Calculated properties

Q: What does B1WC give for Hg3Mg5S7Se (space group P3m1)?
A: The calculated smallest direct gap is 1.627 eV.

Task: estimate the PET-OMat-S (machine-learned potential) result for Cd2BO3F (space group R-3c).
Answer: shear modulus (Hill average) 9.36 GPa, Young's modulus (Hill average) 26.74 GPa, elastic constant C11 106.6 GPa, elastic constant C12 58.30 GPa, elastic constant C13 50.60 GPa and elastic constant C33 59.92 GPa

Q: What does HSE06 hybrid DFT give for Al5In2P3As4 (space group R3m) (at 1 GPa)?
A: The calculated band gap is 1.46 eV.

Task: estimate the HSE12s+SOC result for TaS2H (space group R3m).
Answer: calculated smallest direct gap 2.913 eV